DFT results

Within r2SCAN+U, UYO4 [R-3m, No. 166] is found to have a mean Bader atomic volume of yttrium of 12.1 Å^3, a mean Bader atomic volume of uranium of 14.5 Å^3 and a mean Bader atomic volume of oxygen of 12.6 Å^3.

Within r²SCAN, UPdSrO6 [P-31c, No. 163] is found to have a hole effective mass in the ab plane of 2.1 mₑ and a c-axis hole mass mh,c of 2.1 mₑ.

NbCu3Zn2 [P4/mmm] was studied in r²SCAN, where its interband ε2 at 3 eV equals 17 and its interband ε2 at 5 eV equals 9.4.

Bi5HfY3 [P63/mcm, No. 193] was studied in r2SCAN+rVV10, where its reflectance at a wavelength of 450 nm equals 53 %, its reflectance at a wavelength of 550 nm equals 58 %, its reflectance at a wavelength of 633 nm equals 53 % and its reflectance at a wavelength of 650 nm equals 52 %.

Within r²SCAN, Sc4As2TeSe [P2/m, No. 10] is found to have an interband ε2 at 0.5 eV of 6.5, an interband ε2 at 0.75 eV of 2.5, an interband ε2 at 1 eV of 6.8, an interband ε2 at 1.25 eV of 5.8, an interband ε2 at 1.5 eV of 5.5 and an interband ε2 at 2 eV of 6.5.

Y2MgZrO6 [P21/c] was studied in r²SCAN, where its effective hole mass along a direction tilted 3° from the normal to the a–b plane equals 1.2 mₑ, its hole effective mass along the b axis equals 6.1 mₑ and its hole band mass in a direction inclined at 3° to [100] equals 10 mₑ.

Within r²SCAN, PtYP [P63/mmc, No. 194] is found to have an intraband plasma frequency of 3.48 eV, a r.m.s. Fermi speed of 5.30 ×10⁵ m/s, a ρ·λ of 22.6 ×10⁻¹⁶ Ω m², a lowest free-carrier plasma energy of 3.43 eV, a largest intraband plasma frequency of 3.51 eV and a ρλ product along the best axis of 19.6 ×10⁻¹⁶ Ω m².

Within r2SCAN+rVV10, RbKPdSe2 [Imm2] is found to have an energy separation between the two highest valence bands of 0.18 eV.

Within r²SCAN, Pt6VSb [P4/mmm, No. 123] is found to have an interband ε2 at 3 eV of 22 and an interband ε2 at 5 eV of 7.5.

Within r²SCAN, Ta2AuAgS4 [P-3m1, No. 164] is found to have an interband ε2 at 0.5 eV of 0.00, an interband ε2 at 0.75 eV of 2.2, an interband ε2 at 1 eV of 9.6, an interband ε2 at 1.25 eV of 11, an interband ε2 at 1.5 eV of 11 and an interband ε2 at 2 eV of 13.

C2H9B3Cl2N4 [P-1, No. 2] was studied in r2SCAN+rVV10, where its mean Bader effective charge QB of C equals 0.37 e, its mean Bader effective charge QB of H equals 0.15 e, its mean Bader effective charge QB of B equals 2.26 e, its mean Bader effective charge QB of N equals -1.85 e and its mean Bader effective charge QB of Cl equals -0.75 e.

C12H9FOS2 [P21, No. 4] was studied in r2SCAN + SOC, where its valence-band spin splitting equals 0.00 meV and its conduction band spin-splitting energy equals 0.00 meV.